First-principles data

the reaction of the F⁻ anion with the silicon nitride model compound Si(NH2)F2-NHSiH3 to break the Si–N bond under aqueous conditions (3 additional explicit water molecules, 1 M etchant, associative mechanism) was studied in ωB97M-V/SMD//B3LYP-D4 (remark: this method missed its lab check), where its electronic complexation energy (reactant complex minus separated reactants) equals -37.6 kJ mol⁻¹, its electronic energy of the Si–O bond-forming first transition state with respect to the separated reactants equals -23.7 kJ mol⁻¹, its electronic energy of formation of the first intermediate (adduct) from the isolated reactants equals -45.1 kJ mol⁻¹, its electronic energy of the second saddle point (2 H transferred) relative to the separated-reactant asymptote equals -18.8 kJ mol⁻¹, its Eel(INT2, adduct) − Eel(separated reactants) equals -54.4 kJ mol⁻¹ and its ΔE‡ of TS3 for 2 H transfers, measured from the separated reactants equals -47.3 kJ mol⁻¹.
Within ωB97M-V/SMD//B3LYP-D4, wet-chemical oxidation of the Ge-H bond in GeF3-H with aqueous PAA (peracetic acid) (3 more waters included explicitly, 1 mol dm⁻³ etchant, oxidation proceeds stepwise) (remark: this method missed its lab check) is found to have an electronic complexation energy (reactant complex minus separated reactants) of -17.6 kJ mol⁻¹, an electronic energy of formation of the first intermediate (adduct) from the isolated reactants of -51.1 kJ mol⁻¹, an Eel(TS2, Ge–O forming) − Eel(separated reactants) of -28.4 kJ mol⁻¹, an Eel(INT2, adduct) − Eel(separated reactants) of -45.8 kJ mol⁻¹ and an E_elec(PC) rel. to isolated reactants of -463.3 kJ mol⁻¹.